Simulation summary

1. Co, (001) thin film, ~10 Å thick: r2SCAN average DOS within approximately ±0.2 eV of the Fermi level 0.699 states/eV per atom, DOS spin polarization near EF -60.59 %, maximum site-projected spin moment 2.006 μ_B